Calculated properties

With PBE, we obtain for SnP₃ in R3̄m (under uniaxial strain of +4.5% in the [0001] direction) a density of states within about 0.2 eV of the Fermi level of 0.229 states/eV per atom, an energy relative to the unstrained cell of 4.072 meV/atom and a uniaxial stress, positive in tension of 1.199 GPa.

Calculations on ZnMg₃O₄ in Pm3̄m with revPBE (remark: doubtful: it includes the strain energy of another functional's geometry) yield an energy relative to the R-3m structure of -3.25 meV/atom.

With PBEsol, we obtain for tetragonal ZrOS in P4/nmm (-3% uniaxial strain along [110]) a calculated smallest direct gap of 0.485 eV.

Calculations on GeZnO₂ in Pmc2₁ with PBEsol (remark: doubtful) yield a lattice constant b of 7.498 Å.

With LDA, we obtain for Ge₄SSe₃ in Pm (under uniaxial strain of +1% in the [001] direction) an electron effective mass of 0.23 m_e.

Calculations on TlSn₃N in Pm3̄m with PET-OMat-S (machine-learned potential) yield a volume of 23.5 Å³/atom.

Calculations on Zr₂CaSrO₆ in Imm2 (at a pressure of 5 GPa) with SevenNet-0+D3(BJ) (machine-learned potential) yield a volume of 13.3 Å³/atom.

With revPBE+D3(BJ), we obtain for In₂SeS in P6̄m2 a formation energy of -0.55 eV/atom.